Calculated properties

Formula & Case & Theory & Remark & Infrared intensity per cell for polarization perpendicular to the surface [km/mol] \\
\hline
hydroxylated (101) face of α-cristobalite SiO2 with 4.9 OH nm⁻² present as single silanols & band of the bend of OH bonded to Si (mixed with the motion of the slab's own bonds; Si-O stretch of OH bonded to Si; the lower in wavenumber of 2 such; 2 modes per cell) at the reacting site before the step O-HfCl3* + O → O-HfOCl2* + Cl (earlier: HfCl4 binds at O-H and loses Cl as HCl), cell area 1.6 nm² & GGA-PBEsol & not checked against measurements; less sure, as it couples to atoms that were held & 72 \\
Si(001)-2×1 surface without adsorbates & band of the Ge-O stretch of OH bonded to Ge (one mode per cell) at the reacting site after the step H2O(g) → OH* + H* (at neighbouring atoms of two dimers in one row (bare Ge and bare Ge)), cell area 2.4 nm² & GGA-PBEsol & not checked against measurements; the product may have lower forms & 26 \\